Relaxed structures from a DFT study of an O vacancy holding one H in amorphous In-Ga-Sn-Zn oxide (In:Ga:Sn:Zn = 2:1:1:2)

They can include metastable forms and reference structures, such as a clean host or a free molecule. Learned potentials proposed many of the starting structures, and made any amorphous part.

A periodic cell (Ga10HIn20O84Sn10Zn20, charge +1), relaxed in r2SCAN:
145
Lattice="12.1908 0 0 0 12.1908 0 0 0 12.1908" pbc="T T T"
O 6.855 9.949 0.185
O 8.601 7.451 0.301
O 11.809 0.505 0.425
O 5.5 0.429 0.517
Sn 3.758 1.418 0.483
Zn 3.297 7.132 0.617
O 8.296 2.056 0.677
O 2.13 2.505 0.756
O 5.263 7.246 0.891
Zn 5.397 5.221 1.121
O 9.724 11.058 1.063
O 3.346 5.255 1.174
In 0.125 2.411 1.288
O 11.248 6.114 1.256
In 12.102 8.21 1.457
Zn 5.77 10.959 1.508
O 2.1 8.255 1.609
In 8.488 9.39 1.613
O 8.298 4.42 1.791
Sn 2.479 10.305 1.811
O 3.016 0.091 1.907
In 8.978 6.435 2.037
O 0.442 10.249 1.979
O 4.456 9.753 2.332
In 11.246 11.794 2.33
O 10.257 8.544 2.471
Sn 8.738 2.597 2.646
O 10.816 3.388 2.589
O 7.31 10.701 2.734
O 1.334 4.239 2.869
In 5.451 7.659 2.871
O 3.838 2.647 3.003
O 5.396 5.153 3.045
O 7.598 7.784 3.02
O 0.442 1.263 3.059
Sn 11.808 5.201 3.081
Sn 3.292 4.695 3.224
O 9.773 0.973 3.277
Zn 2.314 1.327 3.294
O 6.945 1.729 3.389
O 0.305 7.107 3.496
O 3.474 6.767 3.683
Zn 2.007 7.969 3.668
O 10.054 6.056 3.791
Ga 7.224 12.106 3.792
O 2.349 9.973 3.948
O 5.371 12.008 4.177
Zn 6.729 4.518 4.297
Zn 4.448 10.228 4.294
In 11.305 2.134 4.426
Sn 4.973 1.742 4.469
In 10.729 8.042 4.489
O 11.569 11.355 4.478
O 8.555 3.428 4.584
O 5.482 8.187 4.857
O 11.65 4.258 5.025
Ga 0.868 10.393 4.988
O 3.106 1.087 5.121
Zn 7.442 7.918 5.117
O 2.927 4.734 5.307
O 5.498 3.403 5.359
O 7.652 5.853 5.362
O 9.275 9.274 5.519
O 7.984 12.11 5.461
In 9.676 5.049 5.601
O 0.07 8.892 5.629
In 9.87 11.353 5.639
In 4.082 6.836 5.742
O 10.13 1.618 6.094
O 0.524 1.917 6.109
In 8.012 1.967 6.115
In 1.219 3.971 6.236
O 4.628 10.279 6.209
O 2.567 8.168 6.373
O 10.653 6.908 6.482
O 1.592 11.023 6.613
O 5.857 1.168 6.703
Sn 2.201 0.87 6.898
Zn 4.334 3.84 6.89
Ga 5.597 11.599 7.012
In 0.682 7.506 7.146
O 4.901 5.698 7.212
O 7.474 7.75 7.182
In 7.034 5.594 7.348
Ga 11.326 1.384 7.532
O 2.687 2.786 7.481
In 9.46 8.392 7.488
Sn 3.18 9.78 7.497
O 7.243 3.343 7.57
O 0.538 5.398 7.602
O 9.35 4.797 7.662
O 10.53 11.73 7.666
O 3.745 11.917 7.944
O 6.909 10.769 7.994
O 8.229 1.181 8.279
Zn 6.426 8.879 8.345
O 0.788 0.749 8.393
Zn 10.82 5.706 8.402
O 4.511 8.543 8.445
O 11.649 8.812 8.432
Ga 6.336 1.853 8.478
In 0.15 10.878 8.52
H 9.088 9.964 8.576
Ga 8.539 11.597 8.655
O 10.871 2.583 8.871
O 4.868 3.038 8.874
O 2.001 7.229 9.009
In 8.876 3.31 9.085
O 2.039 10.025 9.167
O 9.549 7.254 9.323
O 6.892 5.423 9.377
Zn 3.017 2.589 9.471
Zn 1.373 5.503 9.468
Ga 3.79 7.172 9.481
Zn 4.131 0.016 9.811
O 5.933 0.513 9.768
Zn -0.001 2.878 10.177
O 1.729 3.801 10.231
O 11.729 6.08 10.163
O 6.883 8.34 10.192
O 4.064 5.565 10.311
Sn 11.165 8.072 10.269
Sn 5.576 4.233 10.355
O 7.279 2.793 10.471
O 11.92 11.267 10.484
O 8.71 11.726 10.592
In 8.016 6.562 10.704
O 2.842 0.947 10.817
Ga 2.071 9.211 10.855
Zn 8.107 9.701 10.876
O 9.221 4.667 10.951
O 3.626 8.203 11.116
O 10.011 9.427 11.13
In 7.177 0.827 11.471
O 0.503 8.399 11.517
Zn 1.155 12.118 11.513
Ga 10.448 11.288 11.578
O 4.502 3.116 11.747
Zn 5.639 8.544 11.712
Zn 10.987 5.156 11.778
O 11.609 3.389 11.866
O 6.639 4.973 11.937
Zn 2.686 4.111 11.956
O 2.421 10.634 11.983
Ga 8.092 3.776 12.157

A periodic cell (Ga10HIn20O84Sn10Zn20, charge +1), relaxed in HSE06:
145
Lattice="12.1908 0 0 0 12.1908 0 0 0 12.1908" pbc="T T T"
O 8.649 7.434 0.267
O 6.85 9.829 0.279
Sn 3.777 1.372 0.425
O 5.512 0.396 0.494
O 11.882 0.611 0.485
O 8.282 2.084 0.702
Zn 3.272 7.111 0.657
O 2.191 2.468 0.759
O 5.229 7.206 0.92
O 9.759 11.04 1.028
Zn 5.365 5.163 1.1
O 3.335 5.225 1.182
O 11.241 6.148 1.28
In 0.2 2.476 1.357
In 12.082 8.242 1.462
Zn 5.78 10.932 1.506
O 2.07 8.264 1.598
In 8.486 9.405 1.682
O 8.327 4.436 1.783
Sn 2.462 10.31 1.803
O 3.065 0.08 1.902
O 0.436 10.276 1.921
In 9.007 6.446 2.025
O 4.43 9.772 2.332
In 11.266 11.844 2.288
O 10.249 8.548 2.493
Sn 8.742 2.618 2.65
O 10.822 3.414 2.616
O 7.314 10.755 2.749
O 1.329 4.259 2.826
In 5.481 7.538 2.89
O 5.401 5.163 3.042
O 7.61 7.768 3.005
O 0.473 1.3 3.113
O 3.862 2.658 3.068
Sn 11.808 5.215 3.086
Sn 3.288 4.683 3.226
O 9.789 1.019 3.262
Zn 2.357 1.315 3.293
O 6.903 1.677 3.392
O 0.295 7.113 3.502
Zn 2.004 7.962 3.642
O 3.46 6.75 3.676
O 10.048 6.049 3.809
O 2.3 9.959 3.924
Ga 7.289 12.104 3.872
Zn 6.728 4.528 4.316
Zn 4.423 10.167 4.261
In 11.305 2.156 4.439
O 11.548 11.312 4.395
Sn 5.021 1.744 4.5
O 8.502 3.428 4.549
In 10.735 7.999 4.499
O 5.495 11.95 4.534
O 5.49 8.112 4.847
O 11.69 4.303 5.013
Ga 0.846 10.397 4.988
O 3.168 1.042 5.118
Zn 7.442 7.874 5.137
O 2.912 4.75 5.285
O 5.5 3.416 5.364
O 7.687 5.838 5.395
O 9.249 9.194 5.516
O 8.177 12.15 5.465
In 9.694 4.989 5.609
O 0.022 8.914 5.643
In 4.044 6.826 5.742
In 9.944 11.184 5.666
O 0.572 1.926 6.091
In 8.091 1.971 6.154
O 10.178 2.022 6.191
In 1.232 3.983 6.233
O 4.509 10.168 6.164
O 2.513 8.12 6.398
O 10.661 6.905 6.521
O 1.6 11.025 6.596
O 5.911 1.188 6.704
Ga 5.486 11.607 6.734
Sn 2.224 0.872 6.875
Zn 4.339 3.853 6.878
O 4.92 5.698 7.178
In 0.631 7.517 7.16
O 7.465 7.744 7.214
O 2.724 2.8 7.431
In 7.041 5.583 7.361
O 10.865 11.813 7.395
Ga 11.396 1.448 7.513
In 9.437 8.382 7.504
Sn 3.125 9.752 7.494
O 7.278 3.338 7.589
O 0.55 5.4 7.597
O 9.353 4.794 7.67
O 6.655 10.739 7.898
O 3.753 11.925 7.861
O 8.241 1.148 8.275
Zn 6.333 8.837 8.328
O 0.903 0.826 8.423
Ga 6.344 1.865 8.445
Zn 10.82 5.711 8.385
O 11.623 8.857 8.436
H 9.059 10.229 8.364
O 4.43 8.513 8.458
In 0.181 10.953 8.535
Ga 8.071 11.594 8.757
O 10.888 2.546 8.941
O 4.879 3.006 8.906
In 8.911 3.289 9.084
O 1.946 7.239 9.065
O 2.019 10.036 9.171
O 9.527 7.285 9.32
Zn 2.981 2.559 9.417
O 6.886 5.416 9.381
Zn 1.337 5.485 9.468
Ga 3.735 7.158 9.516
Zn 4.214 0.019 9.706
O 6.042 0.48 9.734
O 1.746 3.786 10.219
O 11.699 6.102 10.154
Sn 11.16 8.077 10.239
O 6.833 8.316 10.192
Zn 12.189 2.85 10.255
O 4.075 5.548 10.306
Sn 5.584 4.221 10.356
O 7.311 2.804 10.481
O 11.837 11.398 10.467
O 8.548 11.67 10.636
In 8.016 6.548 10.692
O 2.931 0.913 10.775
Ga 2.051 9.202 10.858
O 9.238 4.661 10.951
O 9.974 9.435 11.023
Zn 8.06 9.611 10.957
O 3.59 8.185 11.143
In 7.166 0.891 11.506
O 0.448 8.449 11.513
Ga 10.349 11.235 11.499
Zn 1.123 12.106 11.558
Zn 5.614 8.478 11.735
O 4.567 3.105 11.788
Zn 10.984 5.187 11.793
O 11.742 3.487 11.938
Zn 2.711 4.071 11.943
O 6.643 4.976 11.931
O 2.389 10.632 11.981
Ga 8.102 3.8 12.158

A periodic cell (Ga10HIn20O84Sn10Zn20, charge +1), relaxed in r2SCAN:
145
Lattice="12.1908 0 0 0 12.1908 0 0 0 12.1908" pbc="T T T"
O 7.183 10.318 0.17
O 8.234 7.62 0.291
O 11.962 0.468 0.355
O 2.044 2.429 0.379
Sn 3.866 1.524 0.533
O 8.358 2.119 0.582
Zn 3.313 7.331 0.595
O 5.584 0.53 0.822
O 3.315 5.407 0.995
O 9.745 11.213 1.041
O 11.094 6.143 1.107
O 5.252 7.459 1.063
In 0.122 2.458 1.179
Zn 5.458 5.418 1.187
In 12.063 8.204 1.315
O 8.233 4.564 1.645
O 2.058 8.322 1.682
In 8.541 9.568 1.721
O 2.844 0.149 1.799
O 0.327 10.285 1.783
Sn 2.388 10.334 1.808
In 8.848 6.59 1.983
Zn 5.644 11.227 2.006
O 10.738 3.391 2.444
O 10.218 8.507 2.387
In 11.205 11.846 2.363
Sn 8.717 2.828 2.534
O 1.215 4.229 2.52
O 4.335 9.935 2.536
O 3.678 2.65 2.625
O 7.407 10.861 2.829
Sn 11.704 5.198 2.923
Sn 3.119 4.91 2.964
O 5.197 4.94 3.046
O 7.497 7.956 3.024
In 5.315 8.093 3.047
O 0.222 1.33 3.098
Zn 2.122 1.352 3.146
O 6.942 1.92 3.052
O 9.499 0.993 3.164
O 0.267 7.043 3.312
Ga 7.668 0.261 3.57
O 3.454 6.976 3.595
O 9.981 6.056 3.685
Zn 1.862 8.081 3.795
Sn 5.013 1.869 3.883
O 2.123 10.289 3.918
O 5.405 12.153 3.891
In 10.995 2.197 4.449
In 10.74 8.017 4.4
Zn 3.899 11.036 4.423
O 11.204 11.208 4.428
O 8.906 3.26 4.634
Zn 6.198 4.79 4.67
O 3.106 1 4.793
O 11.654 4.248 4.904
O 2.791 4.896 4.953
Ga 0.63 10.528 4.995
Zn 7.458 8.003 5.146
O 5.489 8.158 5.107
O 5.799 2.919 5.331
O 7.66 5.882 5.295
O 0.286 8.765 5.325
O 7.822 0.116 5.38
O 9.211 9.138 5.386
In 9.641 5.108 5.524
In 4.02 6.74 5.692
In 9.56 11.254 5.743
In 1.33 3.998 6.054
O 10.07 1.314 6.164
O 0.48 2.006 6.218
In 7.78 2.032 6.201
O 2.635 8.211 6.319
O 10.742 6.968 6.421
O 3.996 11.021 6.393
O 5.179 5.269 6.513
O 1.13 11.385 6.526
Sn 2.263 0.943 6.6
H 6.748 10.25 6.627
O 2.909 2.834 7.032
Zn 4.8 3.381 7.045
In 0.717 7.57 7.098
Ga 5.786 11.369 7.07
O 5.983 0.939 7.342
In 7.089 5.728 7.348
O 7.54 7.846 7.294
O 0.661 5.406 7.402
Ga 11.284 1.763 7.465
In 9.552 8.475 7.477
O 7.185 3.45 7.596
O 9.258 5.055 7.628
Sn 3.561 9.467 7.627
O 9.35 10.65 7.746
Zn 11.032 5.431 8.197
O 4.633 7.817 8.158
O 11.771 8.932 8.364
O 2.029 0.651 8.533
O 8.488 1.399 8.513
Zn 6.354 8.744 8.531
O 11.012 3.2 8.605
In 0.591 11.126 8.601
O 11.243 0.38 8.65
O 5.081 10.457 8.694
O 1.965 7.14 8.915
Ga 9.447 12.073 8.912
Ga 6.535 1.65 9.002
O 4.882 2.8 9.011
In 8.848 3.508 9.031
O 2.267 9.903 9.064
Zn 1.456 5.345 9.28
O 6.599 5.679 9.34
Zn 3.011 2.143 9.39
O 9.53 7.615 9.436
Ga 3.699 7.039 9.566
O 1.785 3.604 9.988
O 11.717 6.008 9.973
Zn -0.001 2.965 10.131
O 6.381 0.265 10.219
O 3.853 5.361 10.247
Sn 11.37 8.053 10.163
Zn 4.612 11.682 10.156
Sn 5.514 4.23 10.338
O 7.012 8.549 10.297
O 7.213 2.97 10.368
In 7.989 6.631 10.615
O 0.264 10.925 10.635
O 9.241 11.617 10.675
Ga 2.097 9.249 10.842
O 3.316 0.701 10.9
O 9.128 4.776 10.857
Zn 8.53 9.633 10.926
O 3.622 8.16 11.026
O 10.41 9.287 11.449
O 0.71 8.144 11.458
Zn 10.941 5.171 11.641
Zn 1.507 12.174 11.619
Ga 10.888 11.193 11.695
O 11.424 3.344 11.763
Zn 2.757 4.129 11.756
O 4.581 3.213 11.875
O 6.569 5.102 11.883
In 7.507 0.284 11.983
Ga 7.973 3.802 12.036
O 2.652 10.543 12.011
Zn 6.207 8.581 12.073

A periodic cell (Ga10HIn20O84Sn10Zn20, charge +1), relaxed in HSE06:
145
Lattice="12.1908 0 0 0 12.1908 0 0 0 12.1908" pbc="T T T"
O 7.217 10.329 0.166
O 8.247 7.586 0.271
O 11.963 0.473 0.386
O 2.045 2.448 0.423
Sn 3.85 1.532 0.556
O 8.331 2.127 0.585
Zn 3.334 7.329 0.599
O 5.56 0.527 0.814
O 3.317 5.404 1.009
O 11.117 6.149 1.119
O 5.271 7.45 1.07
O 9.807 11.173 1.06
In 0.121 2.456 1.189
Zn 5.441 5.403 1.187
In 12.08 8.197 1.337
O 8.255 4.572 1.641
O 2.06 8.31 1.677
In 8.562 9.588 1.73
O 2.816 0.126 1.781
O 0.352 10.268 1.803
Sn 2.401 10.313 1.808
In 8.857 6.603 1.98
Zn 5.637 11.252 2.041
O 10.748 3.405 2.443
O 10.224 8.499 2.383
In 11.25 11.839 2.366
Sn 8.726 2.842 2.524
O 4.335 9.923 2.515
O 3.708 2.595 2.619
O 1.226 4.267 2.55
O 7.425 10.897 2.8
Sn 11.705 5.211 2.924
Sn 3.109 4.953 2.977
O 7.506 7.977 2.995
In 5.324 8.105 3.037
O 9.525 1.015 3.131
O 0.228 1.344 3.11
O 6.963 1.909 3.054
O 5.168 4.915 3.053
Zn 2.138 1.327 3.154
O 0.263 7.054 3.328
Ga 7.746 0.276 3.547
O 3.462 6.988 3.589
O 9.984 6.066 3.679
Zn 1.866 8.09 3.794
Sn 5.041 1.851 3.871
O 2.12 10.264 3.925
O 5.375 12.142 3.888
In 10.989 2.213 4.435
In 10.746 8.018 4.406
O 11.213 11.209 4.436
Zn 3.874 11.044 4.455
O 8.904 3.259 4.612
Zn 6.184 4.775 4.673
O 3.092 0.971 4.823
O 11.641 4.26 4.89
O 2.762 4.948 4.956
Ga 0.636 10.527 5.015
Zn 7.465 7.983 5.14
O 5.503 8.122 5.08
O 5.79 2.898 5.324
O 7.655 5.864 5.287
O 7.851 0.109 5.354
O 0.274 8.772 5.355
O 9.221 9.14 5.382
In 9.63 5.106 5.502
In 4.024 6.745 5.682
In 9.573 11.247 5.752
In 1.299 4.051 6.047
O 10.066 1.33 6.139
In 7.774 2.01 6.193
O 0.45 2.058 6.232
O 2.64 8.186 6.345
O 10.714 6.966 6.415
O 4.06 10.908 6.391
O 5.181 5.276 6.503
O 1.136 11.421 6.525
Sn 2.207 1.015 6.593
H 6.82 10.244 6.767
O 2.875 2.885 6.988
Zn 4.776 3.39 7.033
In 0.72 7.578 7.109
Ga 5.779 11.336 7.128
O 5.996 0.911 7.332
In 7.092 5.712 7.339
O 7.546 7.823 7.287
O 0.613 5.43 7.401
Ga 11.244 1.788 7.46
In 9.545 8.474 7.462
O 7.179 3.416 7.587
O 9.242 5.015 7.593
Sn 3.556 9.44 7.657
O 9.37 10.647 7.748
Zn 10.969 5.52 8.204
O 4.635 7.813 8.182
O 11.771 8.913 8.362
O 2.073 0.666 8.513
O 8.497 1.394 8.496
Zn 6.359 8.733 8.527
O 11.248 0.378 8.609
O 10.981 3.19 8.627
In 0.624 11.169 8.607
O 5.042 10.45 8.736
O 1.972 7.121 8.91
Ga 9.46 12.079 8.91
Ga 6.535 1.661 8.971
O 4.878 2.804 8.998
In 8.838 3.502 9.021
O 2.238 9.882 9.061
Zn 1.414 5.341 9.271
O 6.636 5.644 9.337
Zn 3.015 2.146 9.437
O 9.56 7.537 9.378
Ga 3.693 7.014 9.57
O 1.772 3.608 9.996
O 11.713 6.02 9.987
Zn 12.17 2.978 10.137
Sn 11.355 8.061 10.146
O 6.362 0.291 10.207
O 3.88 5.347 10.246
Zn 4.598 11.694 10.186
Sn 5.523 4.214 10.335
O 7.043 8.539 10.286
O 7.217 2.964 10.354
In 8.017 6.628 10.584
O 0.245 10.979 10.623
O 9.233 11.681 10.684
Ga 2.087 9.225 10.841
O 3.293 0.704 10.936
O 9.127 4.769 10.853
Zn 8.504 9.693 10.908
O 3.589 8.13 11.023
O 10.37 9.323 11.348
O 0.661 8.18 11.461
Zn 10.94 5.171 11.652
Ga 10.875 11.211 11.682
Zn 1.503 12.151 11.665
O 4.566 3.187 11.848
O 11.439 3.351 11.785
Zn 2.763 4.127 11.761
O 6.556 5.069 11.887
In 7.461 0.316 11.965
Ga 7.973 3.809 12.031
O 2.635 10.512 12.012
Zn 6.292 8.543 12.1

A periodic cell (Ga10HIn20O84Sn10Zn20, charge +1), relaxed in r2SCAN:
145
Lattice="12.1908 0 0 0 12.1908 0 0 0 12.1908" pbc="T T T"
Ga 8.165 3.854 0.066
O 8.531 7.491 0.325
O 11.907 0.541 0.373
Sn 3.782 1.395 0.456
O 2.148 2.529 0.607
O 5.578 0.507 0.676
O 8.371 2.156 0.739
Zn 3.431 7.131 0.685
O 5.396 7.277 0.982
O 9.792 11.207 1.037
O 3.455 5.237 1.081
O 11.211 6.147 1.233
In 0.189 2.501 1.278
Zn 5.555 5.266 1.258
In 8.618 9.514 1.273
In 12.083 8.207 1.439
O 2.111 8.221 1.536
Zn 5.795 10.969 1.481
Sn 2.474 10.255 1.681
O 2.926 0.044 1.795
O 0.451 10.265 1.835
O 8.287 4.496 1.875
In 8.88 6.54 2.116
O 4.449 9.786 2.26
In 11.292 11.857 2.316
O 10.195 8.563 2.382
O 10.808 3.441 2.569
O 7.373 10.615 2.605
Sn 8.733 2.654 2.72
O 1.278 4.289 2.664
O 3.762 2.558 2.818
In 5.441 7.91 2.928
Sn 11.768 5.249 3.045
O 0.394 1.327 3.077
Sn 3.236 4.687 3.054
O 5.307 4.889 3.121
O 7.505 7.738 3.178
O 9.786 1.005 3.254
Zn 2.257 1.216 3.262
O 6.974 1.653 3.277
O 3.559 6.829 3.536
O 0.295 7.16 3.461
Zn 2.029 7.961 3.594
Ga 7.284 12.013 3.703
O 10.048 6.133 3.805
O 2.308 9.96 3.886
O 5.394 11.91 4.045
Sn 4.983 1.655 4.134
O 11.479 11.209 4.343
In 11.179 2.208 4.44
In 10.679 8.137 4.412
Zn 4.323 10.274 4.371
O 8.904 3.22 4.741
Zn 6.32 4.665 4.715
O 3.13 1.051 5.027
O 11.685 4.372 5.011
O 5.346 8.359 4.981
Ga 0.854 10.44 4.953
O 2.881 4.831 5.079
Zn 7.411 7.985 5.167
O 5.729 2.916 5.424
O 7.692 5.832 5.386
O 9.198 9.254 5.45
O 8.003 12.085 5.363
In 9.682 5.083 5.598
In 4.051 6.702 5.64
O 0.034 8.935 5.584
In 9.88 11.332 5.65
O 0.494 2.143 6.053
O 10.232 1.269 6.211
In 7.932 1.849 6.163
In 1.302 4.134 6.202
O 4.036 10.512 6.28
O 2.497 7.937 6.421
O 10.607 6.974 6.533
O 1.253 11.287 6.543
O 5.23 5.314 6.566
Sn 2.078 0.985 6.771
Zn 4.581 3.496 6.968
In 0.502 7.515 7.023
O 6.041 0.832 7.079
O 7.477 7.901 7.222
O 2.709 2.906 7.321
In 7.158 5.654 7.412
Ga 4.88 11.735 7.354
Ga 11.428 1.743 7.5
In 9.493 8.611 7.48
O 7.282 3.269 7.625
O 0.608 5.506 7.629
O 9.28 4.887 7.689
Sn 3.397 9.239 7.672
O 10.175 10.882 7.745
O 3.414 0.4 8.166
O 4.609 7.708 8.185
O 8.397 1.143 8.314
O 0.604 0.867 8.376
Zn 10.752 5.796 8.422
In 0.139 10.912 8.409
Zn 6.297 8.773 8.473
O 11.765 8.783 8.488
Ga 6.5 1.737 8.669
O 4.949 10.374 8.727
O 10.952 2.924 8.799
O 4.939 2.885 8.902
Ga 8.756 11.621 8.926
In 8.903 3.303 9.106
O 2.185 10.006 9.103
O 9.461 7.431 9.313
Zn 3.078 2.278 9.351
O 6.766 5.456 9.393
O 2.083 7.315 9.445
Zn 1.314 5.519 9.511
Ga 3.907 6.962 9.725
H 6.121 11.641 9.687
Zn 3.526 11.422 9.897
O 6.046 0.367 9.997
O 1.824 3.723 10.062
O 11.651 6.148 10.135
Zn 0.096 2.878 10.183
O 6.791 8.238 10.256
Sn 11.079 8.178 10.301
O 7.275 2.691 10.427
Sn 5.642 4.081 10.397
O 4.057 5.326 10.419
Zn 8.026 9.793 10.406
O 12.018 11.169 10.429
O 9.142 0.133 10.698
In 7.977 6.556 10.729
Ga 2.055 8.898 10.746
O 2.912 0.785 10.848
O 9.194 4.704 10.947
O 9.889 9.566 11.121
O 3.825 8.191 11.157
O 0.42 8.389 11.544
Zn 1.214 12.048 11.514
Ga 10.574 11.484 11.573
In 7.359 0.758 11.703
O 4.597 3.015 11.765
O 11.592 3.402 11.829
Zn 2.828 4.092 11.786
Zn 11.005 5.183 11.761
Zn 5.737 8.647 11.833
O 2.481 10.452 11.795
O 6.665 4.941 11.961
O 6.965 10.203 12.126

A periodic cell (Ga10HIn20O84Sn10Zn20, charge +1), relaxed in HSE06:
145
Lattice="12.1908 0 0 0 12.1908 0 0 0 12.1908" pbc="T T T"
O 6.947 10.073 0.042
Ga 8.16 3.881 0.09
O 8.583 7.458 0.306
O 11.863 0.515 0.38
Sn 3.76 1.347 0.377
O 5.563 0.499 0.617
O 2.146 2.479 0.628
O 8.351 2.181 0.747
Zn 3.411 7.128 0.728
O 3.441 5.228 1.093
O 5.365 7.277 1.064
O 9.806 11.073 1.053
O 11.229 6.141 1.241
In 0.168 2.461 1.268
Zn 5.543 5.283 1.288
In 12.076 8.21 1.435
In 8.543 9.461 1.448
Zn 5.79 10.976 1.468
O 2.097 8.242 1.552
Sn 2.443 10.263 1.661
O 2.942 0.04 1.774
O 0.437 10.266 1.824
O 8.303 4.511 1.891
In 8.917 6.539 2.104
O 4.419 9.831 2.314
In 11.257 11.837 2.307
O 10.217 8.533 2.408
O 10.819 3.441 2.566
O 7.343 10.712 2.635
Sn 8.741 2.676 2.724
O 1.287 4.303 2.687
O 3.727 2.624 2.873
Sn 11.776 5.242 3.043
In 5.434 7.971 2.977
O 0.378 1.309 3.071
Sn 3.226 4.722 3.075
O 7.551 7.855 3.067
O 9.777 1.023 3.223
Zn 2.255 1.258 3.215
O 5.286 4.908 3.153
O 6.965 1.738 3.285
O 0.294 7.144 3.453
O 3.53 6.85 3.551
Zn 2.008 7.988 3.608
Ga 7.264 12.11 3.711
O 10.053 6.118 3.804
O 2.25 10.017 3.868
O 5.38 12.027 4.049
Sn 4.96 1.747 4.147
Zn 4.151 10.544 4.292
O 11.427 11.196 4.337
In 11.173 2.199 4.43
In 10.7 8.106 4.421
Zn 6.307 4.69 4.745
O 8.945 3.205 4.75
Ga 0.807 10.463 4.95
O 3.109 1.031 5.011
O 11.687 4.371 5.004
O 5.455 8.167 5.024
O 2.88 4.845 5.099
Zn 7.453 7.957 5.154
O 7.714 5.838 5.384
O 9.209 9.217 5.444
O 8.017 12.111 5.35
O 5.703 2.955 5.452
O 0.073 8.909 5.549
In 9.691 5.073 5.592
In 4.059 6.679 5.641
In 9.852 11.299 5.657
O 0.481 2.16 6.051
O 10.247 1.24 6.206
In 7.998 1.836 6.196
In 1.293 4.142 6.192
O 4.104 10.466 6.23
O 2.531 7.928 6.447
O 10.635 6.983 6.535
O 1.238 11.297 6.529
O 5.243 5.332 6.614
Sn 2.06 0.995 6.75
Zn 4.57 3.524 6.991
In 0.531 7.527 7.017
O 6.072 0.827 7.062
O 2.69 2.906 7.313
O 7.511 7.886 7.259
Ga 4.9 11.737 7.292
In 7.171 5.692 7.418
Ga 11.422 1.741 7.497
In 9.5 8.602 7.482
O 7.321 3.243 7.619
O 0.627 5.522 7.612
O 9.29 4.891 7.672
Sn 3.445 9.241 7.655
O 10.162 10.831 7.733
O 3.425 0.393 8.09
O 4.632 7.738 8.23
O 0.602 0.858 8.347
O 8.415 1.117 8.339
Zn 10.762 5.816 8.397
In 0.132 10.91 8.399
Zn 6.338 8.801 8.494
O 11.817 8.778 8.484
Ga 6.511 1.734 8.646
O 4.965 10.398 8.678
O 10.931 2.906 8.801
O 4.955 2.891 8.893
Ga 8.704 11.573 8.922
In 8.892 3.334 9.107
O 2.22 9.992 9.081
Zn 3.079 2.315 9.333
O 9.504 7.412 9.297
O 6.85 5.392 9.401
Zn 1.322 5.526 9.5
O 2.099 7.312 9.468
Ga 3.917 6.972 9.744
H 6.119 11.653 9.658
Zn 3.51 11.447 9.808
O 6.04 0.374 9.974
O 1.822 3.732 10.073
O 11.661 6.138 10.133
Zn 0.085 2.898 10.175
O 6.8 8.197 10.268
Sn 11.116 8.161 10.276
O 7.273 2.69 10.415
Sn 5.649 4.077 10.396
O 4.091 5.326 10.396
O 11.984 11.2 10.398
Zn 8.029 9.761 10.536
O 9.056 0.027 10.741
In 8.023 6.551 10.712
Ga 2.068 8.891 10.742
O 2.876 0.769 10.801
O 9.198 4.69 10.965
O 9.932 9.546 11.042
O 3.819 8.173 11.193
O 0.426 8.386 11.54
Zn 1.171 12.022 11.505
Ga 10.533 11.402 11.574
In 7.335 0.833 11.673
O 4.561 2.976 11.708
O 11.622 3.405 11.839
Zn 2.822 4.065 11.814
Zn 11.017 5.18 11.768
O 2.453 10.447 11.797
Zn 5.744 8.559 11.856
O 6.636 4.91 11.982
